| crystal | space group | case | theory | remark | result |
|---|---|---|---|---|---|
| triclinic C₁₄H₁₄Cl₂N₂OZn | P1̄, triclinic | under an applied pressure of 2 GPa | DFT (LDA) | doubtful | hole mass (harmonic mean over directions) 1.712 m_e |
| monoclinic Cd₃Bi₂S₂Cl₈ | C2/m, monoclinic | - | PBEsol+D3(BJ) | - | hole mass (harmonic mean over directions) 1.683 m_e |
| orthorhombic C₂Cl₄N₃As | Cmcm, orthorhombic | using the C₂Cl₄N₃P cell parameters | DFT-r2SCAN | - | hole mass (harmonic mean over directions) 1.748 m_e |
| triclinic C₂₆H₂₆S₂ | P1̄, triclinic | under an applied pressure of 3 GPa | SCC-DFTB+LJ (tight binding) | - | hole mass (harmonic mean over directions) 3.078 m_e |
| R-Nb₂O₅ | C2/m, monoclinic | - | LAK | - | hole mass (harmonic mean over directions) 1.944 m_e |
| monoclinic KAgCdS₂ | P2/c, monoclinic | - | DFT-PBEsol | - | hole mass (harmonic mean over directions) 0.956 m_e |
| triclinic ordered NiBr₀.₅Cl₁.₅ | P1, triclinic | P1 atomic arrangement with 36% mixed pairs | MS1 | - | hole mass (harmonic mean over directions) 4.068 m_e |
| orthorhombic ScSeCl | Pmmn, orthorhombic | - | DFT-r2SCAN | - | hole mass (harmonic mean over directions) 0.569 m_e |
| rhombohedral MgSc₂Te₄ | R3̄m, rhombohedral | - | optB88-vdW | - | hole mass (harmonic mean over directions) 0.591 m_e |
| rhombohedral ordered Rb₀.₅K₀.₅ClF₆ | R3̄, rhombohedral | +2% (112̄0) biaxial strain, out-of-plane dimension fixed | DFT-r2SCAN | doubtful | hole mass (harmonic mean over directions) 6.025 m_e |
| orthorhombic GaAl₅SbAs₅ | Pmm2, orthorhombic | shear strain of +3% between the [100] and [010] directions | PBEsol+D3(BJ) | - | hole mass (harmonic mean over directions) 0.214 m_e |
| triclinic C₃₂H₃₄N₂O₂Se₂ | P1̄, triclinic | - | MS0 | - | hole mass (harmonic mean over directions) 4.553 m_e |
| monoclinic Pb₄Zn₂N₂AsP | Pm, monoclinic | - | DFT-r2SCAN | doubtful: the gap is so narrow that the bands may be inverted | hole mass (harmonic mean over directions) 0.668 m_e |
| orthorhombic TeSeO₄ | Ima2, orthorhombic | - | DFT-r2SCAN | - | hole mass (harmonic mean over directions) 1.551 m_e |
| thiourea (CH₄N₂S) | Pnma, orthorhombic | - | mBJ | - | hole mass (harmonic mean over directions) 1.789 m_e |
| monoclinic C₂H₄O₂SSe | Pc, monoclinic | -1% [010] uniaxial strain | rVV10 | - | hole mass (harmonic mean over directions) 1.544 m_e; energy relative to the unstrained cell 0.079 meV/atom; uniaxial stress, positive in tension -0.231 GPa |